| compound | symmetry | system | method | remark | result |
|---|---|---|---|---|---|
| a-Al₂O₃-coated a-InGaZn₄O₇ | - | In atom (bonded to 6 O at 2.12 to 2.47 Å; bonded to the added O; 0.5 Å into the amorphous InGaZn4O7 from the interface) at interstitial O (charge -2; 0.3 Å into the amorphous Al2O3 from the interface) in a stack | HSE06 ΔSCF | atoms' shifts narrowly missed their lab check; one small model of the interface; includes a wider rearrangement of the stack; atoms move off their sites | In 3d CLS vs. mean BE inside defect-free a-InGaZn₄O₇ 0.14 eV |
| tetragonal Al₃Ru₂ | I4/mmm, tetragonal | - | PBEsol + non-self-consistent spin-orbit coupling on rescaled r²SCAN geometries | not checked against measurements | bulk ballistic conductance per unit area along [010] at room temperature 0.491 ×10¹⁵ S/m² |
| wurtzite GaN | - | nearest-neighbor Al(Ga)–V(Ga) pair, charge -2, C1 symmetry, local vibrational mode: the 2nd highest of 5 found about its light atoms, mostly of atoms other than the defect's Al | r2SCAN | may lie within the host's longitudinal optical band | harmonic frequency 754 cm⁻¹ |
| cubic NbC | Fm-3m, cubic | interstitial F (Fᵢ) diffusion, at the highest saddle point of the 3D migration path, F with 1 C and 3 Nb neighbors and host C off-site, while at the energy minimum F displaces one C and sits on its site | r2SCAN | - | F LVM energy (lowest of 3 modes, fixed host) 37 meV; F vibrational energy ħω (middle of three modes, frozen host lattice) 54 meV; energy of the highest of the three local vibrational modes of F in a frozen host lattice 54 meV |
| the intermediate in the aqueous cleavage of the Si-O bond of Si(OSiH3)2(O⁻)-OSiH3 (a cluster model of SiO2 in an alkali) by HF2⁻ | - | 3 further explicit waters, etchant at 1 mol/L, associative path; at this point: adduct | ωB97M-V/SMD//B3LYP-D4 | continuum solvation is poor at so high a charge | Si(central)–O(leaving) Wiberg index 0.66; IAO charge on the central Si atom 1.88 e; IAO charge on the leaving O -1.02 e; Si-F WBO (newly formed bond) 0.46 |
| bare bixbyite In₂O₃(111) surface | - | ligand transfer O* + SOF2 → O-SOF* + F*, which hands F to a top In atom (originally bonded to 5 O), 1.78 nm^2 surface supercell | rev-vdW-DF2//r²SCAN+rVV10 | not checked against measurements; a halogen has also taken the site of a surface O | E_rxn at the lowest-energy site found, separated reactants → product -1.80 eV |
| protonolysis reaction WOCl₃F(g) + HF(g) → WOCl₂F₂(g) + HCl(g) | - | - | PBE0-D3(BJ)//ωB97X-D3(BJ) | the same calculation in ωB97M-V missed its lab check on transition metals' reaction enthalpies | enthalpy of reaction at 298 K -20.4 kJ/mol |
| cubic GaAs | - | nearest-neighbor Si(Ga)–V(Ga) pair, charge -1, spin 1/2, about C1 symmetry, nucleus: Ga with 4 As at 2.45 to 2.48 Å, 2.45 Å from the atom with the most spin | r²SCAN on HSE06 geometries | the isotropic part lacks core polarization; in a test radical the isotropic part was over 25% off the all-electron value | ⁶⁹Ga isotropic hyperfine coupling -28.3 MHz; dipolar hyperfine coupling T(⁶⁹Ga) (A∥ = A_iso + 2T) 4.06 MHz |
| rhodium (111) surface, bare before adsorption, with 12.1 × 10¹⁴ I atoms/cm² adsorbed | - | reaction I(g) → I(surface), 0.75 nm^2 surface supercell | r²SCAN+rVV10 | this method missed its lab check; a rebuilt layer, which a real surface needn't reach; r2SCAN+rVV10's magnetism here may be an artefact | mean differential reaction energy over the range from zero to this coverage -2.29 eV |
| hexagonal Al₃Ir | P6₃/mmc, hexagonal | structure type Na₃As, shear plane (01-10), shear direction [2-1-10], other σij = 0 | r2SCAN | this method missed its lab check | τ_ideal/G 0.300 |
| amorphous In-Ga-Zn oxide (In:Ga:Zn = 4:2:3) | - | O atom (bonded to 3 In and 1 Zn; 2.56 Å from the defect) at an O vacancy with one H 2.2 Å away (charge -1; as H on metal; the missing O was bonded to 1 In, 1 Ga and 2 Zn; the metals nearest to the vacant site are Zn at 1.4 Å, Ga at 1.5 Å, Zn at 2.0 Å, In at 2.4 Å and Zn at 3.4 Å) | LAK on r²SCAN geometries | such values missed their lab check; a learned potential made the glass; it may ionize in a larger cell; metals trap two of the electrons, and in HSE06 such forms are almost never as stable as charge +1 | ¹⁷O NMR quadrupolar coupling parameter C_Q -2.92 MHz |
| aqueous etching of the Ge-O bond in a Ge(GeH₃)(OH)₂-OGeH₃ cluster modelling native germanium oxide by anionic OH⁻ | - | extra explicit waters: 3, etchant: 1 M, mechanism: associative | r²SCAN-D4/SMD//B3LYP-D4 | this method missed its lab check; the change with temperature is unreliable | log10 k (Eyring, per bond, k in s⁻¹, 80 °C, 1 M etchant) 7.0 |
| Ga vacancy near the interface of SiO₂ on polar Al₀.₂₅Ga₀.₇₅N | - | depth 5.8 Å into Al₀.₂₅Ga₀.₇₅N from interface 1 (metal-face Al₀.₂₅Ga₀.₇₅N(0001)/SiO₂ interface), bonded to 4 N | HISS | one site in one model; the defect moves or rebonds away from this site; not converged with the cell's size; an unsure charge correction; the same calculation in HSE06 missed its lab check | thermodynamic charge transition level ε(+4/+3) referenced to the Al₀.₂₅Ga₀.₇₅N valence band maximum 0.74 eV; thermodynamic charge transition level ε(+3/+2) referenced to the Al₀.₂₅Ga₀.₇₅N valence band maximum 1.02 eV |
| Si₃Ge (P-4m2) with a substitutional Mg concentration of 7.5×10²⁰/cm³ (2.08% of Si lattice sites) | - | ordered (non-random) alloy, ordered array of neutral dopants, site adjacent to 2 Si and 2 Ge atoms, undoped-host r2SCAN cell, site point group C2v, SOC off | HSE06 on r²SCAN geometries | not checked against measurements; its carriers are neither clearly free nor bound | energy of the conduction valley at 0.33 of the way from Γ to Z relative to the band edge in the undoped host 0.179 eV; Δ(E_valley − E_CBM) on doping for the conduction valley at fraction 0.33 from Γ toward Z 0.014 eV |
| bare (0001) surface of β-Si₃N₄ in a reconstructed form | - | one impact of a neutral 15 eV Ar atom, perpendicular impact, aimed 1.78 Å laterally from a N atom lying 0.8 Å beneath the top and 0.46 Å from a Si atom 1.9 Å beneath the top, 0 K slab | r²SCAN molecular dynamics | one trajectory, not a mean | kinetic energy of the atoms remaining in or on the target in the last MD frame (203 fs) 2.74 eV; increase in potential energy at the end of the 203 fs run 2.24 eV; cumulative energy removed by heat-bath damping at the end of the run (t = 203 fs) 5.97 eV |
| Hf atom dissolved interstitially in amorphous Hf₄₁Si₁₁N₄₈ | - | initially placed in the largest voids and relaxed, averaged over sites | r2SCAN | a learned potential made the glass | net atomic charge of Hf at its resting site from Bader analysis 1.94 e; volume of the Bader basin of Hf at its resting site 12.8 Å³; magnetic moment on Hf at its relaxed site 0 Bohr magnetons; nearest-neighbor distance of Hf in the relaxed structure 2.09 Å |
| Ca₅Ti₄O₁₃ member of the Ruddlesden-Popper homologous series | - | space group Cmc2_1, stress-free, a ≤ b (ideal Ruddlesden-Popper axes), single-domain crystal at 0 K under fixed strain | PBEsol | the same calculation in r2SCAN+rVV10 missed its lab check; a very soft mode makes the permittivity uncertain along one axis; functionals disagree over twofold along one direction; the cell is polar, so this may be a frozen ferroelectric's response | εa(0) 435; static κ along the b axis 435; static dielectric constant along c 43.8 |
| GaAs (F-43m) with F on 3.12% of the As sites (6.9×10²⁰ cm⁻³) | - | periodically arranged neutral dopants, cell fixed to the undoped r2SCAN one, site point group mm2, spin-orbit interaction omitted | HSE06 on r²SCAN geometries | not checked against measurements; one dopant per cell can't show mixed charge states | number of delocalized host-band carriers per dopant atom 0.00 |
| thermal ALD of Co on Co(0001) from Co(Me-amd)2, then NH3 | - | doses: 10 Pa for 2 s then 100 Pa for 10 s, with 5 s purges, Me-amd: N,N'-dimethylacetamidinate | a mean-field microkinetic model on r²SCAN+rVV10//rev-vdW-DF2 (worse than guessing on published processes) | this model missed its lab check; the model has no sink for the precursor's carbon, so any that stays limits growth; the precursor may be bound too weakly, as this method favours another spin; saturation is unsure, as dense layers rebuild the surface; self-limited growth | net number of Co atoms deposited per unit area per cycle at 400 °C 2.4 atoms/nm² |
| hexagonal Ru | P6₃/mmc, hexagonal | random substitution of ruthenium by argon, c = 3.1/100 per lattice site | r²SCAN on PBEsol geometries | - | approx. Ru share of PDOS(EF) 99 %; approx. Ar share of PDOS(EF) 1 % |
| α-cristobalite SiO2(101) with 4.9 single silanols per nm² | - | reaction Zr-O-H* + ZrCl4 → Zr-O-ZrCl3* + HCl (next cycle's ligand exchange; following O-H* + ZrCl4 → O-ZrCl3* + HCl and then O-ZrCl3* + H2O → O-ZrCl2(OH)* + HCl and then O-ZrCl2(OH)* + H2O → O-ZrCl(OH)2* + HCl and then O-ZrCl(OH)2* + H2O → O-Zr(OH)3* + HCl; the grafted Zr is bonded to one O and one OH of the surface), 1.63 nm² cell | r²SCAN+rVV10 | charges from the smooth valence density | Bader charge QB (reacting O, TS) -1.26 e; Bader charge QB (reacting H, TS) 0.44 e; Bader charge QB (reacting Zr, TS) 2.49 e; Bader charge QB (reacting Cl, TS) -0.44 e |
| w-AlN | - | nearest-neighbor S(N)–Zr(Al) pair, charge -1, spin 1/2, about C1 symmetry, nucleus: Al with 3 N at 1.85 to 1.87 Å and 1 S at 2.18 Å, 3.77 Å from the atom with the most spin | HSE06 | the ground state is unsure; the isotropic part lacks core polarization | ²⁷Al principal hyperfine constant Aii (smallest in magnitude) 18.5 MHz; intermediate-magnitude principal value of the ²⁷Al hyperfine tensor 19.0 MHz; principal ²⁷Al hyperfine coupling of largest magnitude 24.7 MHz |
| thermal ALD of HfSi on Si-terminated HfSi(210) (axes b < c < a) from HfCl4, then SiH3CH3 | - | doses: 10 Pa for 2 s then 100 Pa for 10 s, with 5 s purges | a mean-field microkinetic model on optB88-vdW//rev-vdW-DF2 (worse than guessing on published processes) | this model missed its lab check; saturation is unsure, as dense layers rebuild the surface; no growth of HfSi, with solid SiC favoured; that may be false, as this functional puts deposition too far uphill | net number of Hf atoms deposited per unit area per cycle at 200 °C 0.00 atoms/nm²; net number of Si atoms deposited per unit area per cycle at 200 °C 0.00 atoms/nm²; net number of Hf atoms deposited per unit area per cycle at 300 °C 0.00 atoms/nm²; net number of Si atoms deposited per unit area per cycle at 300 °C 0.00 atoms/nm² |
| α-Al2O3 | R-3c | interstitial Rh, charge +1, spin 1, about S6 symmetry, nucleus: O with 4 Al at 1.85 to 1.98 Å, 4.66 Å from the atom with the most spin, mean of 6 alike | r²SCAN on HSE06 geometries | in a test radical the isotropic part was over 25% off the all-electron value | isotropic ¹⁷O HFCC -1.61 MHz; electron–nuclear dipolar coupling constant T for ¹⁷O (A∥ = A_iso + 2T) -0.32 MHz |
| SiGe (F-43m) with V on 6.25% of the Si sites (1.5×10²¹ cm⁻³) | - | ordered alloy, periodic array of neutral dopants, at the undoped r2SCAN lattice, no spin-orbit coupling | HSE06 on r²SCAN geometries | not checked against measurements; its carriers are neither clearly free nor bound | ΔEC on doping (host-core aligned) 0.046 eV; unfolded weight at the conduction band edge Ec 66 %; projection of the CBM state onto V 17 % |
| the reaction Al(iPr-amd)Cl* → AlCl* + iPr-amd* on Al/Cu-terminated θ-CuAl2(101) | - | iPr-amd: N,N'-diisopropylacetamidinate | optB88-vdW//rev-vdW-DF2 | the same calculation in rev-vdW-DF2 missed its lab check | forward activation barrier from the adsorbed reactant 1.38 eV |
| substitutional F at the O site in a-InGaZnO with In:Ga:Zn = 2:1:1 | - | - | r2SCAN | a learned potential made the glass; not checked against measurements | standard deviation over sites of the Fermi level, counted upwards from the conduction band minimum, at which the ion takes two electrons and parts into a neutral O vacancy and a distant ion (charge +1) 0.10 eV |
| bare InP(110) surface | - | As atom (bonded to 3 H, and to In of the surface) of intact adsorbed AsH3, adsorbate coverage of 0.68 per nm² | r²SCAN ΔSCF on r²SCAN+rVV10 geometries | its lab check passed, but had no case like this; its calibration, in a metal, may not carry over | As 3d5/2 core-level binding energy (CLBE, from the surface's pre-adsorption vacuum level, aligned to one measured peak) 48.17 eV |
| amorphous GeO2 | - | one triplet O2 molecule, at one cell's bottleneck, in a ring of 8 Ge and 8 O atoms, centred 2.1 Å from the nearest atom of the undisturbed glass, closest contact O to O 2.54 Å | rev-vdW-DF2 on r²SCAN+rVV10 geometries | not checked against measurements; a learned potential made the glass; the search can miss sites where the gas takes an electron or reacts | activation energy of permeability (peak of the lowest-barrier path across the glass, gas-phase reference) 0.56 eV; activation energy for diffusion, from the most stable site to the top of the easiest path through the glass 0.80 eV |
| a shorted capacitor of wurtzite Al0.67Sc0.33N (0001) between Ru(0001) electrodes | - | 8 cation planes thick, ordered alloy with zigzag chains of the rarer cation, hcp Ru strained to fit the film, abrupt single-domain model, polarized from bottom to top, with one N moved from the film's outermost layer into the electrode at the top interface, one per 83 Å², neutral cell | PBEsol on r²SCAN+rVV10 geometries | not checked against measurements | energy cost of moving the N atom from the film into the electrode 2.66 eV |
| cubic SrTiO₃ (Pm-3m) with Cl/(Cl+O) = 2.08% (1.0×10²¹ cm⁻³) | - | periodically doped with neutral impurities, r2SCAN cell parameters from before doping, excluding SOC | LAK on r²SCAN geometries | not checked against measurements; forms that distort the whole host were lower | Ω_cell × rms electron–dopant matrix element Mkk′ for k and k′ 0.80 Å⁻¹ apart at 0.09 eV from the band edge 10 eV Å³ |
| bare Mo(110) slab | - | intact adsorbed Co(CO)3(NO), adsorbate coverage of 0.89 per nm² | r²SCAN on r²SCAN+rVV10 geometries | - | work function of the adsorbate-covered surface 5.20 eV |